{"compound": "the gas-phase dissociation GeEt2Cl2 → GeEtCl2 + C2H5", "method": "CCSD(T)//ωB97X-D3(BJ)", "remark": "not checked against measurements", "bond dissociation energy at 0 K [eV]": 3.32}
{"compound": "(111)-oriented TiN with one NH on every N site of the next growth layer", "system": "Si atom (in C4H12NSi; bonded to 2 H and N, and to N of the surface) of the adsorbed product of the step N-H* + SiH2(NEt2)2 → N-SiH2(NEt2)* + HNEt2, 1.08 nm⁻² coverage", "method": "RPBE ΔSCF on r2SCAN+rVV10 geometries", "remark": "its lab check passed, but had no case like this; an idealized termination; the product may have lower forms; the hole is probably overscreened in this small cell", "Si 2p3/2 BE (vs. EF, one-point calibration to experiment) [eV]": 101.13}